Simulation summary

orthorhombic germanium monosulfide [Pnma] / DFT-r2SCAN / density: 3.93 g/cm³ / energy above competing phases: 44 meV/atom / cohesive energy: 3.67 eV/atom; vs observed: density 4.2 g/cm³ (orthorhombic, B16 type), cohesive energy 715 kJ/mol (heats of formation)
Rb2FePdF6 [I4/mmm] / r2SCAN+U / density: 4.88 g/cm³ / energy above competing phases: 84 meV/atom
triclinic OsRhGeP₇ [P1] / DFT-r2SCAN / density: 6.06 g/cm³ / cohesive energy: 4.56 eV/atom
orthorhombic CePtAl₄ [Cmcm] / DFT-r2SCAN / density: 6.46 g/cm³ / energy above competing phases: 30 meV/atom / cohesive energy: 4.79 eV/atom / states at Fermi level: 0.47 per eV per atom
tetragonal KNiF₄ [P4/mmm] / r2SCAN+U / density: 3.37 g/cm³ / states at Fermi level: 0.09 per eV per atom
RbK5O3 [R-3m] / DFT-r2SCAN / density: 2.61 g/cm³ / energy above competing phases: 12 meV/atom / cohesive energy: 2.64 eV/atom
hexagonal CsScCl₃ [P6₃/mmc] / r2SCAN+U / density: 3.26 g/cm³ / energy above competing phases: 9 meV/atom / states at Fermi level: 0.39 per eV per atom
orthorhombic barium carbonate [Pnma] / DFT-r2SCAN / density: 4.30 g/cm³ / energy above competing phases: -391 meV/atom / cohesive energy: 6.09 eV/atom; vs observed: density 4.29 g/cm³ (witherite)
rhombohedral Sc₂CrWO₆ [R32] / DFT-r2SCAN / density: 6.28 g/cm³ / energy above competing phases: 197 meV/atom / cohesive energy: 6.48 eV/atom
(NH4)2KMoF6 [Fm-3m] / DFT-r2SCAN / density: 2.51 g/cm³ / energy above competing phases: 23 meV/atom / cohesive energy: 3.76 eV/atom
YMg2B6 [Pmma] / DFT-r2SCAN / density: 3.59 g/cm³ / cohesive energy: 5.34 eV/atom / states at Fermi level: 0.11 per eV per atom
NaCl-type erbium monosulfide / DFT-r2SCAN / density: 8.22 g/cm³ / states at Fermi level: 0.41 per eV per atom; vs observed: density 8.38 g/cm³
SrB2O2F4 [P21/c] / DFT-PBE / density: 3.08 g/cm³ / cohesive energy: 5.85 eV/atom
tetragonal SrCa₂MgSn₂ [I4̄2d] / DFT-r2SCAN / density: 3.40 g/cm³ / energy above competing phases: 146 meV/atom / cohesive energy: 2.95 eV/atom
trigonal zinc tetracyanoborate [P3̄m1] / r2SCAN+rVV10 / density: 1.73 g/cm³ / energy above competing phases: 556 meV/atom / cohesive energy: 5.80 eV/atom
Li2Zr2CN2 [R-3m] / DFT-r2SCAN / density: 5.10 g/cm³ / energy above competing phases: 22 meV/atom / cohesive energy: 5.73 eV/atom